Simulation summary

Compound  Case  Theory  Remark  min. Cl-Ti bond length (to surface) [Å]  Longest Cl–Ti(surf) bond length [Å]  Δz above the uppermost heavy atom of the adsorbate-free surface [Å]
clean (0001) surface of titanium  Cl atom (bonded to 3 Ti of the surface) of the adsorbed product of the step WCl5 → WCl4* + Cl*, θ = 0.84 nm⁻²  r2SCAN+rVV10  the product may have lower forms  2.50  2.51  1.8